Task: estimate the DD-RSH-CAM result for Ti<sub>Al</sub> in ordered In<sub>0.75</sub>Al<sub>0.25</sub>As (space group P-43m) (an ordered alloy).
Answer: nearest-neighbour Ti–As distance, charge state +1 2.47 angstrom, Δr(Ti) from the lattice site, q = +1 0.01 angstrom, nearest-neighbour Ti–As distance, charge state 0 2.55 angstrom and Δr(Ti) from the lattice site, q = 0 0.01 angstrom

Task: estimate the HSE06 hybrid DFT result for Ti<sub>In</sub> in ZB InAs.
Answer: nearest-neighbour Ti–As distance, charge state 0 2.55 angstrom and Δr(Ti) from the lattice site, q = 0 0.08 angstrom